Within DFT-HSE06, PbPdF₆ [R3̄m] is found to have a net magnetic moment of 0.00 μB/atom.
S₂O₇I₆Cl₄ [P1] was studied in r2SCAN+D4, where its net magnetic moment equals 0.00 μB/atom.
Within r2SCAN+U, CsMnO₂(OH) [Cmcm] is found to have a net magnetic moment of 0.00 μB/atom.
In the lab, CrAs (zincblende, F-43m) shows a saturation moment per atom of 1.5 μB (film, 300 K, epitaxial on GaAs(001), field in plane, SQUID magnetometry). Within DFT-PBE, MnP-type chromium arsenide is found to have a net magnetic moment of 0.00 μB/atom.
Within r2SCAN+rVV10, ThTeCl2 [C2/m] is found to have a net magnetic moment of 0.00 μB/atom.
Within DFT-r2SCAN, Sr₂PO₃F₃ [P1̄] is found to have a net magnetic moment of 0.00 μB/atom.
Y₃BiO₄Cl₄ [R3m] was studied in r2SCAN+rVV10, where its net magnetic moment equals 0.00 μB/atom.
K₂AgP [Cmcm] was studied in r2SCAN+rVV10, where its net magnetic moment equals 0.00 μB/atom.